First-principles data

- reaction Ru(EtCp)(dmpd)(g) + CH3OH(g) → Ru(s) + Hdmpd(g) + EtCpH(g) + HCHO(g), EtCpH: 1-ethylcyclopentadiene, Hdmpd: 2,4-dimethyl-1,3-pentadiene, dmpd: 2,4-dimethylpentadienyl: rev-vdW-DF2 (remark: this method missed its lab check, putting depositions too far uphill) ΔE_rxn (electronic) 0.55 eV, free energy change of the reaction at 200 °C, 1 bar of each gas -0.59 eV, free energy change of the reaction at 300 °C, 1 bar of each gas -0.81 eV, free energy change of the reaction at 400 °C, 1 bar of each gas -1.02 eV
- sublimation 1/2 Ga2(C7H16NO2)2(Me)4(s) → GaC9H22NO2(g) (C7H16NO2 has SMILES COCCNCC(C)(C)[O-]), molecular crystal, space group P-1, 2 formula units per primitive cell, hypothetical packing copied from the Al analogue: rev-vdW-DF2 (remark: this method missed its lab check on differences between like compounds; this functional's sublimation energies depend on the pseudopotentials) sublimation energy at 0 K without ZPE 117.6 kJ mol⁻¹, heat of sublimation at 298 K (approximated as static energy − 2RT) 112.6 kJ mol⁻¹
- (2×1)-reconstructed Si₀.₅Ge₀.₅(100) surface with each dimer atom terminated by one chlorine atom, etch step (*Ge)GeCl3 + *Si-Cl → *Ge-*Si + GeCl4(g), where the two that stay were already bonded before the step (GeCl4 leaving, with a neighbour's Cl; once the site has reacted with 2 HCl), at the Ge that starts bonded to Cl at 2.15, Cl at 2.15, Cl at 2.16 and Ge at 2.49 Å, whose 2.49 Å bond breaks, 1.22 nm² cell: HSE06-D3(BJ)//r2SCAN+rVV10 (remark: includes the strain of a crowded layer; its electronic state is in doubt; its k-points omit Γ, so the gap may be too wide; one random arrangement of the alloy) calculated HOMO–LUMO gap of the thin slab at the transition state, including surface states 0.53 eV
- Si(111) slab with Br surface coverage of 10.4 atoms per square nanometre, built from the bare (2×2) surface with adatoms and rest atoms, removal of one surface atom as SiBr2(g), 1.53 nm² cell: rev-vdW-DF2//r2SCAN+rVV10 (remark: not checked against measurements; a rebuilt layer, which a real surface needn't reach; an upper bound) lowest-energy removal cost among the sites examined, any ligands taken off the surface 1.54 eV
- O interstitial (O_i) near the interface, o-Hf₀.₅Zr₀.₅O₂(100) on a-SiO₂, 0.8 Å into the amorphous SiO2 from interface 2, bonded to 1 O + 1 Si at charge +2, bonded to 1 Hf + 2 Si at charge -2: HSE06 (remark: one site in one model; shallow levels aren't counted; includes a wider rearrangement of the stack; its rebonding leaves an atom further out short of a bond) favored charge state at E_F = E_V of orthorhombic Hf₀.₅Zr₀.₅O₂ 2 e, lowest-formation-energy charge state at the CBM of orthorhombic Hf₀.₅Zr₀.₅O₂ -2 e
- HfO2 (Pca21), N on O's site next to a vacancy of O, charge +3, at a 3-fold site of O, C1 symmetry, local vibrational mode: the only one, mainly a stretch of O-N: HSE06 at r2SCAN's lattice (remark: its lab check passed, but had no case like this; may lie within the host's longitudinal optical band) harmonic wavenumber ν̃ 889 cm⁻¹
- β-Ga₂O₃ (C2/m), calcium–hafnium defect pair (CaGa–HfGa), charge +1, spin 1/2, on the Ga site with 6 O at a mean 2.00 Å and the Ga site with 6 O at a mean 2.00 Å, about C1 symmetry, nucleus: Ca with 6 O at 2.15 to 2.31 Å, part of the defect, 2.29 Å from the atom with the most spin: DD-PBE0 on HSE06 geometries ⁴³Ca nuclear quadrupole coupling constant -3.67 MHz, spin-up minus spin-down electron count in the atom's Voronoi cell -0.001 electrons
- reaction AlCl* + H* → Al* + HCl* on Al/Cu-terminated η2-CuAl(001) (axes b < c < a): harmonic transition-state theory on RPBE//rev-vdW-DF2 log10 k_fwd (s⁻¹ per site, unit coverages) at 200 °C -3.1, log10 k_fwd (s⁻¹ per site, unit coverages) at 300 °C -0.2, log10 k_fwd (s⁻¹ per site, unit coverages) at 400 °C 1.8, 300 °C reverse rate constant per site at unit coverages, log10(k/s⁻¹) 11.8
- amorphous In-Ga oxide (In:Ga = 2:1), O atom (bonded to 1 In and 2 Ga at 1.83 to 2.17 Å), defect-free, quenched sample 8: r2SCAN (remark: such values missed their lab check; a learned potential made the glass) C_Q(¹⁷O) 6.26 MHz, quadrupolar asymmetry 0.08
- initially bare CoSi2(111), ending in a Si-Co-Si trilayer, after adsorbing 8.2 S per nm², removal of one surface atom as SiS(g), 1.10 nm² cell: r2SCAN+rVV10 (remark: not checked against measurements; a rebuilt layer, which a real surface needn't reach; an upper bound) lowest-energy removal cost among the sites examined, any ligands taken off the surface 3.79 eV
- tetragonal P42/nmc ZrO₂ with Ca and Ta substituting 6.25% and 12.5% of the cations, respectively, stress-free, one quasi-random Zr26Ta4Ca2O64 cell: PBEsol (remark: the same calculation in r2SCAN+rVV10 missed its lab check) energy relative to the polar orthorhombic Pca2_1 phase 21.1 meV per formula unit
- Ge-site-doped SiGe (F-43m) with 3.7×10²⁰ Pb atoms per cm³ (1.56% of that sublattice), ordered alloy, periodic array of neutral dopants, at the undoped r2SCAN lattice, no spin-orbit coupling: r2SCAN (remark: not checked against measurements) number of free carriers per dopant atom in the host bands 0.00
- the reaction HCl* → Cl* + H* on Si-terminated TaSi2(10-12) precovered with 9.2 Cl per nm², 1.53 nm² cell: rev-vdW-DF2 (remark: this method missed its lab check on clean surfaces' barriers; the layer has a lower arrangement that the search missed; the surface itself rearranges; the layer rearranges into a higher form than its reference, and a lower one may exist; may include a further rebuilding of the surface; the layer is metastable) transition-state energy relative to the gas-phase reactant 1.04 eV, change in transition-state energy from the clean surface, with both energies relative to the gas 1.19 eV
- oxygen interstitial close to the amorphous HfO₂/amorphous SiO₂ interface, 3.4 Å into the amorphous HfO2 from interface 2, bonded to 2 O at charge +2, bonded to 4 Hf at charge -2, Fermi level at the VBM of amorphous HfO2, against O2 molecules: HISS (remark: one site in one model; not checked against measurements) defect formation energy in charge state 0 0.87 eV, defect formation energy in charge state -1 4.13 eV
- C impurity in a Σ13 [001](510) symmetric tilt boundary of BCC W, interstitial, 3.91 solute atoms per nm²: r2SCAN + Landauer transport (remark: this method missed its lab check on pure metals' clean boundaries; may not be converged) Δγ_GB (specific resistance change from the clean GB) 0.693 fΩ m², areal resistance 1.48 fΩ m², average reflection probability R 56.5 %, Landauer–Büttiker conductance per unit area 0.3818 ×10¹⁵ S/m²
- zinc blende AlAs (F4̄3m), carbon–tellurium defect pair (CAs–TeAs), charge 0, atom: Al with 1 C at 1.99 Å, 2 As at 2.50 Å and 1 Te at 2.77 Å, 2.0 Å from the defect: r2SCAN ground-state partial charge on aluminum from Bader analysis 2.04 e, shift in the QTAIM atomic charge of Al from its value in the defect-free crystal 0.05 e
- O on As's site near the interface of Al2O3 on As-terminated In0.5Ga0.5As(001), 9.4 Å into the In0.5Ga0.5As from interface 2, the lower As-terminated (001) face of In0.5Ga0.5As against Al2O3, at a site bonded to 2 Ga + 2 In, Fermi level at the VBM of In0.5Ga0.5As, against O2 molecules and grey As: HISS (remark: one site in one model; not checked against measurements) defect formation energy in charge state +1 -1.02 eV, defect formation energy in charge state 0 0.04 eV, defect formation energy in charge state -1 0.84 eV
- zinc blende GaP, sulfur–vacancy defect pair (SP–VGa), charge -1, spin 1/2, about Cs symmetry, nucleus: Ga with 4 P at 2.37 to 2.41 Å, 2.37 Å from the atom with the most spin, mean of 2 alike: HSE06 spin-up minus spin-down electron count in the atom's Voronoi cell 0.027 electrons, spin-up minus spin-down s occupation in the atom's PAW sphere 0.002 electrons, p-projected spin magnetization within the atom's PAW sphere 0.015 electrons, d-orbital spin population in the atom's PAW sphere 0.007 electrons
- 4H-SiC (P63mc), Mg on Si's site next to Mg on Si's site, 4H polytype, charge 0, spin 2, on the hexagonal site of Si and the quasi-cubic site of Si, about C1 symmetry, nucleus: Si with 4 C at 1.84 to 1.88 Å, 3.89 Å from the atom with the most spin: DD-PBE0 on HSE06 geometries (remark: a state with opposed spins is lower; the ground state is unsure) spin-up minus spin-down electron count in the atom's Voronoi cell 0.010 electrons
- reaction Al(CH3CH(CH2)CH3)(CH3)* → Al(CH3CH(CH2)CH3)* + CH3* on Al-terminated D023-ZrAl3(110): harmonic transition-state theory on optB88-vdW//rev-vdW-DF2 (remark: the same calculation in rev-vdW-DF2 missed its lab check on barriers; no saddle, as the path falls straight to the products) log10 of the forward rate constant in s⁻¹ at 200 °C 12.6, log10 of the forward rate constant in s⁻¹ at 300 °C 12.6, log10 of the forward rate constant in s⁻¹ at 400 °C 12.5, 300 °C reverse rate constant per site at unit coverages, log10(k/s⁻¹) 11.0
- P_Si near the HfO₂/Si(001) interface, 0.4 Å into the Si from interface 1, the upper (001) face of Si against HfO2: HSE06 (remark: one site in one model; includes a wider rearrangement of the stack; this method missed its lab check) E(+1/-1) − E_V, with E_V of Si 1.01 eV
- α-quartz SiO₂(0001) at a geminal silanol density of 9.7 nm⁻², reaction O-H* + SiH3(NiPr2) → O-SiH3* + HNiPr2 (first ligand exchange), 1.44 nm² cell: HSE06-D3(BJ)//r2SCAN+rVV10 (remark: r2SCAN+rVV10 missed its lab check on barriers; the saddle covers only part of the step) E_a (relative to the adsorbed state) 0.24 eV, TS energy vs. separated reactants -0.42 eV, activation energy of the reverse reaction starting from the adsorbed products 0.48 eV, energetic span of the reaction path, desorption included (largest rise from any state to a later one) 0.31 eV
- a free-standing (111) film of 4 cation layers cut from brookite (Pbca) TiO2, indexed on a 9.2 × 5.4 × 5.1 Å cell, with 4 H2O taken up on each face per 74 Å² cell: r2SCAN+rVV10 (remark: not checked against measurements; sensitive to the arrangement of H; the k-mesh can miss a band edge) χ (bulk CBM, two-surface average) 3.96 eV
- saddle point for N diffusing into stepped Mo(321), the most weakly bound atom of an adsorbed layer of 10.8 N atoms/nm² (6 per cell), with the others left on the surface, between its most stable site on the surface and that up to 2.15 Å deep: rev-vdW-DF2 (remark: a whole plane shifted sideways, so it may depend on the slab's size) frequency ν of the softer of the two N vibrations perpendicular to the diffusion path, host held fixed 429 cm⁻¹, wavenumber ν̃ of the higher of two localised N modes across the path in a static lattice 700 cm⁻¹
- AlN(0001), with three F for every four top Al atoms, recoil ejection of F from the surface, kick along the outward normal to the F atom, which has 1 F-Al bond to the surface and is outermost, 1.00 nm² cell at 0 K: r2SCAN molecular dynamics (remark: not checked against measurements; the fragment may still share charge with the slab where its flight was stopped; from the kinematics of one elastic head-on hit from behind, so not a sputtering threshold) He ion energy required to give the threshold recoil in a head-on elastic collision 13.3 eV, Ne ion energy required to give the threshold recoil in a head-on elastic collision 7.65 eV, Ar ion energy required to give the threshold recoil in a head-on elastic collision 8.75 eV, Kr ion energy required to give the threshold recoil in a head-on elastic collision 12.7 eV, Xe ion energy required to give the threshold recoil in a head-on elastic collision 17.3 eV, electron energy at which the maximum energy transfer T_max equals the threshold recoil energy 62.4 keV
- θ-Al₂O₃, V_Al-mediated Fe_Al diffusion, path: the lowest for long-range travel along one line, charge -3: HSE06 (remark: a rival form or path lies close; the supercell may bias an open shell's anisotropy; not checked against measurements) slope of migration energy vs. tensile biaxial strain in the (001) plane 3 meV/%, slope of the hopping barrier versus tensile strain for uniaxial loading along [100] 3 meV/%
- Al₇BN₈ (Cm, monoclinic), Bi at the Al position, ordered-alloy cell, site 4b, N coordination number 4, mean interatomic distance to these N atoms 1.88 Å: r2SCAN Bi site-projected magnetic moment inside the PAW augmentation sphere, defect charge -1 0.23 μB
- amorphous In-Ga-Zn oxide (In:Ga:Zn = 2:1:1), O atom (bonded to 4 In; 2.69 Å from the defect) at interstitial H (charge -1; as a hydroxyl; nearest metals Zn at 2.6 Å, In at 2.7 Å, In at 3.0 Å, In at 3.1 Å and In at 3.1 Å): r2SCAN (remark: not checked against measurements; a learned potential made the glass; metals trap two of the electrons, and in HSE06 such forms are almost never as stable as charge +1; includes a lasting rearrangement of the glass; without the cell's charged background, about 0.2 eV higher per unit of positive charge; with the core hole its sign may differ) O 1s binding energy shift without final-state effects, relative to the O average in the defect-free film 0.49 eV, initial-state O 1s core-level binding energy shift relative to the same atom in the defect-free structure 0.16 eV
- a single N adatom on monolayer 1T-SnS2: r2SCAN+rVV10 (remark: this method missed its lab check on barriers; the search for paths was incomplete; the adatom is metastable, as it's lower once it enters or rearranges the surface; it may sink or react before it hops) lowest hopping diffusion barrier 1.107 eV
- lanthanum-doped HfO₂ in the polar Pca2_1 phase, La on 6.25% of cation sites with compensating V_O on 1.56% of O sites, clamped to the polar phase's (001) plane at 0% biaxial strain, in its own lowest orientation, one quasi-random Hf30La2O63 cell: LDA (remark: not checked against measurements) energy above the polar Pca2_1 film 0.0 meV per formula unit
- Co(tmeda)(C2H4)Cl adsorbed on Co(0001), tmeda: tetramethylethylenediamine: RPBE//rev-vdW-DF2 (remark: the same calculation in rev-vdW-DF2 missed its lab check; a bond is so stretched that an adsorbate may be little more than its pieces; some starts fell apart, so it may be short-lived) ΔE_form, energy zero set by solid Co and CH₄, NH₃, HCl and H₂ gases 9.95 eV
- oxygen interstitial close to the amorphous Al₂O₃/amorphous In₃GaZn₂O₈ interface, 3.6 Å into the amorphous Al2O3 from interface 1, bonded to 1 Al + 1 In + 1 O at charge +1, bonded to 3 Al at charge -2, Fermi level at the VBM of amorphous In3GaZn2O8, against O2 molecules: HSE06 (remark: one site in one model; not checked against measurements) defect formation energy in charge state 0 1.35 eV, defect formation energy in charge state -2 4.93 eV